First-principles data

PBEsol gives a (100) slab of CaScSb (I4/mmm) (4.5 Å thick film) a computed band gap of 0.00 eV.

HISS predicts that NbWMo2 (F-43m) has a computed band gap of 0.00 eV.